First-principles data

clean Mo(110) surface, reaction MoO2Cl2 → MoO2Cl* + Cl* at a full inhibitor layer of 1,2,4-triazole (bound by triazole → C2H3N3*; 2.6 per nm²), less one molecule per cell,, 10 Pa gas pressure, 1.54 nm² cell / transition-state theory on optB88-vdW//r2SCAN+rVV10 (remark: not checked against measurements; an upper limit; with estimated vibrations) / log10 of the reaction probability per collision (400 °C): 0.0
monoclinic (P21/c) Hf0.5Zr0.5O2 with Al on 9.38% of the cation sites and P on 9.38% of the cation sites, stress-free, one quasi-random Hf13Zr13Al3P3O64 cell / r²SCAN (remark: not checked against measurements) / mean optical permittivity: 4.37
sinoite (disilicon dinitride oxide), N-site C neighboring a N vacancy defect, q = -1, S = 1/2, approximately C1 symmetry / PBEsol on HSE06 geometries / net spin on all the C atoms: 0.00 electrons / net spin on all the N atoms: 0.21 electrons / net spin on all the O atoms: 0.07 electrons / net spin on all the Si atoms: 0.72 electrons
TiSi2 (Fddd), Ti vacancy, with a the shortest axis and c the longest / LAK + defect scattering theory (remark: not checked against measurements) / residual resistivity in the dilute limit (averaged over directions): 32.4 μΩ cm per at.%
amorphous InGaZnO_x (In/Ga/Zn molar ratio 4/1/1), O atom (bonded to 3 In and 1 Ga; 3.12 Å from the defect) at interstitial H (charge -1; as a hydroxyl; nearest metals Ga at 2.5 Å, In at 2.6 Å, In at 2.7 Å, Ga at 2.8 Å and In at 3.1 Å) / r²SCAN (remark: not checked against measurements; a learned potential made the glass; metals trap two of the electrons, and in HSE06 such forms are almost never as stable as charge +1; includes a lasting rearrangement of the glass; without the cell's charged background, about 0.2 eV higher per unit of positive charge; with the core hole its sign may differ) / initial-state O 1s binding-energy shift (relative to its element's mean in the defect-free film): -0.22 eV / initial-state O 1s binding-energy shift (relative to the same atom without the defect): -0.13 eV
amorphous GeO2, reaction Ge-O + H2 → Ge-H + H-O of one molecule with one Ge-O bond, at one 1.77 Å bond picked for a low transition state, with the attacked Ge bonded to 4 O, and the leaving O to 2 Ge at an angle of 116° to the bond / r2SCAN on r2SCAN+rVV10 geometries (remark: barely checked against measurements; a learned potential made the glass; probably about 0.2 eV too low, to judge by coupled cluster on molecules; reducing the cations instead may be far more favourable) / transition-state energy (relative to the free gas and the empty glass): 1.41 eV / activation barrier (from the molecule's lowest state beside the bond): 1.43 eV
chlorine at the Σ7 (21-30)[0001] symmetric tilt grain boundary in hcp ruthenium, Ru substitutional site, 0.4 Å off the boundary plane, 1 solute/0.61 nm² / r²SCAN (remark: this method missed its lab check) / segregation energy from a substitutional site in bulk Ru (negative if bound): -2.16 eV
anatase TiO2 with 1 Bi for Ti and 1 interstitial H in 8 formula units, lowest arrangement found, stress-free, space group P1, the ideal anatase cell's axes a ≤ b / PBEsol on r2SCAN+rVV10 geometries (remark: this method missed its lab check) / optical permittivity along a: 6.29 / optical permittivity along b: 6.70 / optical permittivity along c: 6.24
vacuum-separated Hf0.5Zr0.5O2 (001) slab containing 4 cation planes and constructed from the non-centrosymmetric orthorhombic structure (space group Pca2_1), pristine surfaces, after in-plane lattice relaxation, polar axis [001], Hf and Zr occupying alternate planes, areas and face polarity assigned from the unrelaxed cut / r2SCAN+rVV10 (remark: not checked against measurements; the film left that phase as it relaxed, and what it became depends on the search; rough) / energy of a triplet state above the singlet: 5.3 eV
hcp Ru(0001) / C40 NbSi2(0001) junction, listed bottom to top, 3:1 surface-cell match, strain ≤ 1.2%, close-packed rows parallel / r2SCAN + Landauer transport (remark: this method missed its lab check on sharp joins of pure metals; an idealized interface; a lower structure may exist) / specific resistance: 3.35 fΩ m² / mean electron reflection probability (incident from the lower Ru): 88.3 % / mean electron reflection probability (incident from the upper NbSi2): 43.3 % / Landauer conductance per area: 0.1965 ×10¹⁵ S/m²
amorphous InGaZnO4 with 6.9 OH per nm², reaction Mo(CO)6 → Mo(CO)5* + CO, 1.16 nm² cell, gas at 10 Pa / transition-state theory on ωB97M-V//r2SCAN+rVV10 (remark: r2SCAN+rVV10 missed its lab check on sticking probabilities; one patch of a glass that a learned potential made; the slab has a lower form) / Arrhenius activation energy of the reaction from the adsorbed state (250 °C): 1.11 eV / log10 of the rate constant of the reaction from the adsorbed state in s⁻¹ (250 °C): 2.2 / log10 of the reverse rate constant in s⁻¹ (250 °C): 5.9 / log10 of the reaction probability per collision (250 °C): -8.4
gas-phase reaction HfEt2 → HfEt + Et / a collision-limit estimate on ωB97M(2)//PBE0-D3(BJ) (remark: not checked against measurements) / log10 of an upper bound on the high-pressure rate constant in s⁻¹ (200 °C): -12.3 / log10 of an upper bound on the high-pressure rate constant in s⁻¹ (300 °C): -6.8 / log10 of an upper bound on the high-pressure rate constant in s⁻¹ (400 °C): -3.0
the aqueous oxidation of the In-As bond of In(OH)2(H2O)-AsH2 (a cluster model of InAs) by H2O2, 3 further explicit waters, etchant at 1 mol/L, an alternative to the lowest path found, multistep oxidation / DLPNO-CCSD(T)/CBS//B3LYP-D4 plus ωB97M-V/SMD solvation (remark: this method missed its lab check; the metal has fewer neighbors than in many solids, so may react far more easily than its film; the metal may hold too few waters; ωB97M-V's barriers on metals are below measured ones) / Gibbs energy barrier at 25 °C (largest rise from the reactants or any minimum reached first): 100.7 kJ/mol
bimolecular gas-phase O-transfer step from WOCl4 + CO to WCl4 + CO2 / PBE0-D3(BJ)//ωB97X-D3(BJ) (remark: the same calculation in ωB97M-V missed its lab check on activation energies; part of the path wasn't followed, so the barrier may be higher; a far lower saddle may exist; strong spin-orbit coupling is left out) / activation enthalpy at 298 K (from separated reactants, singlet path): 128.8 kJ/mol
amorphous SiO2 with 4.1 OH/nm², TiCl4 adsorbed on a full inhibitor layer of bis(dimethylamino)dimethylsilane (bound by SiMe2(NMe2)2 + H* → SiC4H12N* + C2H7N; 2.1 per nm²), less one molecule per cell,, supercell area of 1.45 nm² / rev-vdW-DF2//r2SCAN+rVV10 (remark: not checked against measurements; one patch of a glass that a learned potential made; the reference layer relaxed to a lower form; the slab has a lower form) / molecular adsorption energy (negative if bound): -0.27 eV
chlorinated monoclinic HfO2(-111), with 2.3 terminal Cl and 6.9 bridging Cl per nm², surface Hf atom (bonded to 4 O and 3 Cl; 2.1 Å below the surface's top heavy atom; one of 3 alike) / HSE06 ΔSCF on r2SCAN+rVV10 geometries (remark: its lab check passed, but had no case like this; less sure for a transition metal in a compound) / core-level Hf 4f7/2 binding-energy shift (relative to the substrate's own line): 0.15 eV
oxidative attack of aqueous H2O2 on the Ge–Si bond of the Ge(OSiH3)2(SiH3)-SiH3 cluster used to model SiGe below its native oxide, 3 extra explicit H2O, [etchant] = 1 M, multistep oxidation pathway / ωB97M-V/SMD//B3LYP-D4 (remark: this method missed its lab check) / Gibbs energy of the reactant complex relative to the separated reactants (25 °C): 20.4 kJ/mol / Gibbs energy of the first transition state relative to the separated reactants (Si-O forms, Ge-Si breaks and H transfer, 25 °C): 95.4 kJ/mol / Gibbs energy of the intermediate relative to the separated reactants (with the bond broken and nothing in its place, 25 °C): 55.3 kJ/mol / Gibbs energy of the second transition state relative to the separated reactants (Ge-O forms, O-O breaks and 2 H transfers, 25 °C): 84.9 kJ/mol / Gibbs energy of the product complex relative to the separated reactants (25 °C): -428.9 kJ/mol
the aqueous cleavage of the Si-H bond of Si(OSiH3)3-H (a cluster model of silicon's native oxide) by water (helped by HF), 3 further explicit waters, etchant at 1 mol/L, associative path / r2SCAN-D4/SMD//B3LYP-D4 (remark: this method missed its lab check; the change with temperature is unreliable) / log10 of the Eyring rate per bond in s⁻¹ (80 °C, 1 mol/L of etchant): -3.0
interstitial H defect in the near-interface region of an Al2O3/4H-SiC(0001) stack, 4.8 Å into the 4H-SiC from interface 2, the C face, (000-1), of 4H-SiC against Al2O3, bonded to 1 C + 1 Si at charge +1, bonded to 3 Si at charge -1, Fermi level at the VBM of 4H-SiC, against H2 molecules / HSE (remark: one site in one model; not checked against measurements) / formation energy (charge +1): 0.58 eV / formation energy (charge 0): 2.95 eV / formation energy (charge -1): 4.14 eV
O-site vacancy in amorphous quaternary In–Ga–Zn–O, In:Ga:Zn = 3:2:1, mean over samples / DD-PBE0 + transition-state theory with r2SCAN prefactors (remark: a learned potential made the glass; not checked against measurements) / log10 of the defect's diffusivity in cm²/s (charge +2, at 100 °C): -19.7 / log10 of the defect's diffusivity in cm²/s (charge +2, at 200 °C): -15.8 / log10 of the defect's diffusivity in cm²/s (charge +2, at 300 °C): -13.2 / log10 of the defect's diffusivity in cm²/s (charge +2, at 400 °C): -11.4
gas-phase reaction NbCl4(NiPr2) → NbCl4 + NiPr2 / PBE0-D3(BJ) / Nb-N distance to the leaving ligand in the reactant: 1.886 Å / total Wiberg-Mayer bond order to the leaving ligand: 1.30 / relaxed force constant of the bond that breaks: 426 N/m / Bader charge on the leaving ligand in the reactant: -0.18 e / electronic dissociation energy to unrelaxed fragments: 403 kJ/mol
amorphous InGaZnO_x (In/Ga/Zn molar ratio 2/1/2), In atom (neighbours O at 2.10, 2.18, 2.26 and 2.28 Å; H at 1.73 Å; nearest metal Zn at 3.05 Å; 1.73 Å from the defect) at an O vacancy holding two H (charge 0; as two H on metals; the missing O was bonded to 1 In, 1 Ga and 2 Zn; nearest metals Zn at 2.0 Å, Zn at 2.0 Å, Ga at 2.5 Å, In at 2.8 Å and Zn at 3.1 Å) / HSE06 on r2SCAN geometries (remark: such values missed their lab check, which had only other elements; a learned potential made the glass; includes a lasting rearrangement of the glass) / quadrupole coupling C_Q of ¹¹⁵In: -493 MHz / field-gradient asymmetry η: 0.50
single gas-phase pair of neutral Rh and Au atoms, lowest state found, classical two-body scattering using the repulsive portion of V(R), COM collision energy / scalar-relativistic r2SCAN (remark: not checked against measurements) / momentum-transfer cross section (at 100 eV): 5.30 Å² / momentum-transfer cross section (at 300 eV): 3.49 Å² / momentum-transfer cross section (at 1000 eV): 2.06 Å² / momentum-transfer cross section (at 3000 eV): 1.17 Å²
fluorinated wurtzite ZnO(10-10) with 11.9 F/nm², reaction Zn* + F* + Hdmae(g) → Zn(dmae)* + HF(g) (dmae = 2-dimethylaminoethoxide) at a top Zn atom (originally bonded to 4 F and 1 O), cell area 1.34 nm² / HSE06-D3(BJ)//r2SCAN+rVV10 (remark: not checked against measurements; the surface is metastable, as it has a lower form) / reaction energy of the ligand's uptake: -1.03 eV
gaseous Cu(nacnac), name: (N,N'-dimethyl-2,4-pentanediiminato)copper / ωB97M-V//ωB97X-D3(BJ) (remark: not checked against measurements) / adiabatic ionization energy: 6.65 eV
adatom of ruthenium on the (210)-oriented surface of CsCl-type RuSi terminated by silicon atoms, without reconstruction, thermodynamically most stable termination / RPBE + transition-state theory with r2SCAN vibrations (remark: the same calculation in r2SCAN missed its lab check on pure metals' adatoms; a lower path may exist; uses lower magnetic states in which it wasn't relaxed; this ideal face wouldn't be stable in equilibrium) / log10 of the defect's own diffusion coefficient in cm²/s at 300 °C (across [001]): -27.3 / log10 of the surface mass-transport diffusivity δD in cm³/s at 100 °C (across [001], stoichiometric crystal): -61.2 / log10 of the surface mass-transport diffusivity δD in cm³/s at 300 °C (across [001], stoichiometric crystal): -42.3 / log10 of the surface mass-transport diffusivity δD in cm³/s at 400 °C (across [001], stoichiometric crystal): -37.0
CHCCO adsorbed on Cu(111) / rev-vdW-DF2 (remark: this method missed its lab check) / formation energy (against CH4(g), H2O(g) and H2(g)): 5.72 eV
TaIrSi (Pnma), geometry optimized at the r²SCAN level, axis convention b < a < c / LAK / ballistic conductance per area (across the (001) plane): 0.133 ×10¹⁵ S/m² / ballistic conductance per area (across the (100) plane): 0.149 ×10¹⁵ S/m² / ballistic conductance per area (across the (010) plane): 0.188 ×10¹⁵ S/m² / ballistic conductance per area (across the (110) plane): 0.176 ×10¹⁵ S/m² / ballistic conductance per area (across the (101) plane): 0.145 ×10¹⁵ S/m² / ballistic conductance per area (across the (011) plane): 0.179 ×10¹⁵ S/m²
amorphous InGaZnO_x (In/Ga/Zn molar ratio 2/1/1), O atom (bonded to 1 In, 1 Ga and 1 Zn; 3.98 Å from the defect) at an O vacancy (charge +2; the missing O was bonded to 2 In and 2 Zn; nearest metals Zn at 1.8 Å, Zn at 2.1 Å, In at 2.3 Å, In at 2.7 Å and Ga at 3.3 Å) / HSE06 on r2SCAN geometries (remark: such values missed their lab check; a learned potential made the glass; includes a lasting rearrangement of the glass) / quadrupole coupling C_Q of ¹⁷O: 4.43 MHz
gaseous MeCN, name: acetonitrile / binary-encounter-Bethe (BEB) theory on Hartree-Fock orbitals with an ωB97M-V threshold / peak total electron-impact ionization cross section: 5.79 Å²
NH2/NH-terminated amorphous Si3N4 (4.3 NH2/nm², 4.3 NH/nm²), reaction N-H* + Hf(NMe2)4 → N-Hf(NMe2)3* + HNMe2 (Hf(NMe2)4 = tetrakis(dimethylamido)hafnium) at a full inhibitor layer of butylamine (bound by BuNH2 → C4H11N*; 1.7 per nm²), less one molecule per cell,, 10 Pa gas pressure, 1.16 nm² cell / transition-state theory on HSE06-D3(BJ)//r2SCAN+rVV10 (remark: not checked against measurements; its edge-sharing tetrahedra may be unusually reactive; one patch of a glass that a learned potential made; the slab has a lower form; with estimated vibrations) / log10 of the net rate per site in s⁻¹, ignoring competing reactions (150 °C): 4.1 / log10 of the net rate per site in s⁻¹, ignoring competing reactions (250 °C): 3.8 / log10 of the net rate per site in s⁻¹, ignoring competing reactions (350 °C): 2.4
silicon, substitutional Sn impurity neighboring interstitial N, charge 0, spin 1/2, about Cs symmetry, nucleus: Si with 1 N at 1.76 Å and 3 Si at 2.33 to 2.44 Å, 3.05 Å from the atom with the most spin / r2SCAN on HSE06 geometries (remark: sensitive to the k-mesh; the isotropic part lacks core polarization) / isotropic ²⁹Si hyperfine coupling a: -46.0 MHz / axial ²⁹Si hyperfine coupling b (A∥ = a + 2b): -0.54 MHz